DFT results

According to ωB97M-V//r2SCAN+rVV10 with a CCSD(T) cluster correction, the reaction O-AlMe2* + H2O → O-AlMe(OH)* + CH4 (co-reactant's ligand exchange; following O-H* + AlMe3 → O-AlMe2* + CH4; the grafted Al is bonded to one O and one OH of the surface) on hydroxylated α-cristobalite SiO2(101) with 4.9 single silanols per nm² (periodic surface cell, 1.63 nm²) (remark: not checked against measurements; includes a rearrangement after desorption) has a desorption energy of the gaseous product of -0.39 eV.

According to HSE06-D3(BJ)//r2SCAN+rVV10 with a CCSD(T) cluster correction, the etch step (*Si)(*SiH)2SiH + HBr(g) → (*Si)(*SiH)2SiBr + H2(g) (HBr replacing H) on hydrogen-terminated silicon (110) with one Si-H bond per top-layer atom (supercell cross-section 1.25 nm²) (remark: not checked against measurements; includes a rearrangement after desorption) has a desorption energy of the gaseous product of -0.73 eV.